formula  system  functional  kinetic energy of the SiH along the normal (at 6.55 fs) [eV]  kinetic energy of the SiH along the normal (at 13.41 fs) [eV]  kinetic energy of the SiH along the normal (at 21.27 fs) [eV]  kinetic energy of the SiH along the normal (at 29.22 fs) [eV]  kinetic energy of the SiH along the normal (at 42.22 fs) [eV]  kinetic energy of the SiH along the normal (at 55.64 fs) [eV]
Si(110) with a monolayer of H in on-top sites (one per top-layer Si)  recoil ejection of SiH from the surface, one run with SiH recoiling as a unit at an initial 10.53 eV along the outward normal, bound to the surface by 3 Si–Si bonds, its Si starting 1.22 Å below the uppermost atom, 1.25 nm² supercell at 0 K  r²SCAN molecular dynamics  9.54  7.55  5.39  3.78  2.10  1.27